Simulation summary

Crystal  Symmetry  System  Theory  Remark  Result
tetragonal CsCd4As3 (cesium cadmium arsenide)  P4/mmm  -  HSEsol  -  calculated E_gap 0.75 eV
hcp Rh  P63/mmc  -  GGA-PBE  -  D(E) averaged from about 0.2 eV below to about 0.2 eV above EF 1.761 states/eV per atom
orthorhombic intermetallic SrEu  Cmmm  +4.5% shear deformation between [010] and [001]  r²SCAN  -  net magnetization 0.00 μB/atom
WTiO4  Cmmm  -  GGA-PBE  without LO-TO splitting  highest phonon wavenumber at q = 0 (without LO–TO splitting) 637 cm^-1
trigonal Al3Sc2BN6  P3m1  in the Ga2Al3BN6 lattice  GGA-PBEsol  -  calculated E_gap 2.05 eV
monoclinic InGaAlAs3 (indium gallium aluminum arsenide)  Cm  ε_[001] = +0.5%, uniaxial  GGA-PBEsol  -  electron effective mass m* 0.04 mₑ
orthorhombic CoPbH3 (cobalt lead hydride)  Cmcm  -  rVV10  -  length of lattice vector a 3.300 Å; lattice constant b 14.00 Å; length of lattice vector c 5.074 Å; density 7.623 g/cm³; nearest-neighbor distance averaged over all atoms 1.497 Å; d_max from H to its first coordination shell 1.652 Å
trigonal HfSSe  P3m1  -  optB88-vdW  without LO-TO splitting  highest phonon wavenumber at q = 0 (without LO–TO splitting) 293 cm^-1
trigonal HfZr2VS8 (hafnium zirconium vanadium sulfide)  P3m1  -  DFT-LDA  -  net magnetization 0.08 μB/atom
orthorhombic Pb2CaFeO4 (lead calcium iron oxide)  Pmmm  -  GGA-PBEsol  -  density 7.791 g/cm³; nearest-neighbor distance averaged over all atoms 2.123 Å; length of lattice vector a 3.505 Å; lattice constant b 4.272 Å; length of lattice vector c 8.176 Å; ⟨d⟩ from the Pb site to its 8 NNs 2.729 Å
hexagonal FeSb (iron antimonide)  P63/mmc  ferromagnetic order  r²SCAN  -  D(E) averaged from about 0.4 eV below to about 0.4 eV above EF 1.048 states/eV per atom; DOS spin polarization near EF -55.80 %; max. atomic spin moment ms 2.221 μB
TlCaCl3  Pm-3m  -  GGA-PBE  -  GH 11.54 GPa; VRH Young's modulus 30.04 GPa; single-crystal elastic constant C11 54.85 GPa; single-crystal elastic constant C12 10.42 GPa; single-crystal elastic constant C44 7.20 GPa
tetragonal Cr2CaPAs  I4mm  -  TPSS  doubtful: it includes the strain energy of another functional's geometry  formation energy -0.49 eV/atom
hcp Pd  P63/mmc  -  BLYP  without LO-TO splitting  highest phonon wavenumber at q = 0 (without LO–TO splitting) 187 cm^-1
monoclinic CdZn2O3 (cadmium zinc oxide)  Cm  ε_[100] = +0.75%, uniaxial  DFT-LDA  -  calculated E_gap 0.16 eV
monoclinic ZnGeSi2O7  C2  -  MACE-MPA-0 (machine-learned potential)  without LO-TO splitting  highest phonon wavenumber at q = 0 (without LO–TO splitting) 1045 cm^-1